formula & system & functional & remark & result \\
\hline
bare (111) face of copper & reaction HfCpCl3 → HfCl3* + C5H5* (HfCpCl3 = trichloro(cyclopentadienyl)hafnium) at a full inhibitor layer of acetylacetone (enol) (bound by Hacac → C5H7O2* + ½ H2; 2.7 per nm²), in-plane cell area 1.48 nm², pressure of the gas 10 Pa & transition-state theory on optB88-vdW//r²SCAN+rVV10 & not checked against measurements; from a constrained structure, not a true saddle; includes a rearrangement of the surface; the inhibitors move aside, over an unknown barrier; the product can fall back, so it assumes a further step that takes 1 s; with estimated vibrations & log10 of the net turnover frequency in s⁻¹ at 150 °C, neglecting competing reactions -4.1; log10 of the net turnover frequency in s⁻¹ at 250 °C, neglecting competing reactions -3.6; log10 of the net turnover frequency in s⁻¹ at 350 °C, neglecting competing reactions -4.2 \\
SiOCH, modeled as methylated amorphous SiO2 with 2.8 Si-CH3 and 1.4 OH per nm² & reaction O-H* + Zr(NMe2)4 → O-Zr(NMe2)3* + HNMe2 (Zr(NMe2)4 = tetrakis(dimethylamido)zirconium), in-plane cell area 1.45 nm², pressure of the gas 10 Pa & transition-state theory on rev-vdW-DF2//r²SCAN+rVV10 & this method missed its lab check on sticking probabilities; an upper limit; no saddle was found; one patch of a glass that a learned potential made; the slab may have a lower form & log10 of the net turnover frequency in s⁻¹ at 150 °C, neglecting competing reactions 4.2; log10 of the net turnover frequency in s⁻¹ at 250 °C, neglecting competing reactions 4.1; log10 of the net turnover frequency in s⁻¹ at 350 °C, neglecting competing reactions 4.1; log10 of the net turnover frequency in s⁻¹ at 450 °C, neglecting competing reactions 4.1 \\